Calculated properties

When the scandium yttrium nitride Sc5Y2N7 (R-3m) is calculated with PET-OMat-S (machine-learned potential), the lowest zone-centre optic mode frequency (negative when imaginary) is 82.20 cm-1.